First-principles data

Task: estimate the HSE06+D3 result for AlZn2O2N in Cmc2_1.
Answer: theoretical band gap Eg 3.38 eV

Task: estimate the HSE06 result for Al2BiNdO6 in R3.
Answer: average volume per atom 10.7 Å³/atom

Q: What does r²SCAN give for ZnCu4Ge2S7 in Cc?
A: The formation energy per atom is -0.49 eV/atom.

Task: estimate the r²SCAN result for Mg2ScSbO6 in R3.
Answer: net spin moment 0.00 μB per atom

Q: What does the study of a defect (r²SCAN, against HSE06's band edges) give for Ta-site vanadium in monoclinic TaLaO4 in P2_1/c?
A: The defect formation energy for a midgap Fermi level, minimized over the allowed atomic chemical potentials is 1.47 eV.

Task: estimate the r²SCAN result for In32As32F in P-43m (spin polarization neglected).
Answer: average volume per atom 22.9 Å³/atom

Task: estimate the r²SCAN result for the (010) surface plane of Ba2KO in Cmme.
Answer: ΔE_ads of undissociated NH3 at the r²SCAN level -0.52 eV

Q: What does r²SCAN give for HfSc2S4 in Cmmm?
A: The net spin moment is 0.00 μB per atom.